Compound & Space group & Case & Method & Remark & Result \\
\hline
Mg on Ga's site with added H near the interface of amorphous Al2O3 on amorphous InGaZnO4 & - & 2.3 Å into the amorphous InGaZnO4 from interface 1 & HSE06 & one site in one model; includes a wider rearrangement of the stack; not checked against measurements & binding energy (positive if bound) relative to a free H atom (charge +1 before and after) 3.75 eV; binding energy (positive if bound) relative to a free H atom (Fermi level at the VBM of amorphous InGaZnO4) 5.67 eV; binding energy (positive if bound) relative to a free H atom (Fermi level at mid-gap of amorphous InGaZnO4) 4.41 eV \\
reaction Mo(CH2CHCHCH2)3(g) + 16/3 O3(g) → Mo(s) + CH2CHCHCH2(g) + 8 CO2(g) + 6 H2(g) & - & - & optB88-vdW//rev-vdW-DF2 & this method missed its lab check, putting depositions too far uphill & electronic reaction energy -39.54 eV; reaction free energy with each gas at 1 bar (200 °C) -45.88 eV; reaction free energy with each gas at 1 bar (300 °C) -47.02 eV; reaction free energy with each gas at 1 bar (400 °C) -48.17 eV \\
palladium silicide & P-62m & silicon atoms randomly occupying palladium lattice sites, 5% of Pd sites, equivalent to 3.2 per 100 total lattice sites & r2SCAN on PBEsol geometries & a cell changed shape, which a film might not allow & density of states at the Fermi level 0.18 states/(eV atom) \\
vacancy left by removing one Ru atom from the hcp Ru(11-20) surface & - & unreconstructed surface & PBEsol & not checked against measurements; uses lower magnetic states in which it wasn't relaxed; this ideal face wouldn't be stable in equilibrium & formation energy (against the bulk) 0.26 eV \\